Calculated properties

SrAu2Zn [R-3m] was studied in SevenNet-l3i5 (machine-learned potential), where its bulk modulus equals 51 GPa. 6H-silicon carbide was studied in GFN1-xTB (tight binding), where its calculated band gap equals 2.27 eV. As measured, it has a band gap of 3.0 eV (6H, indirect).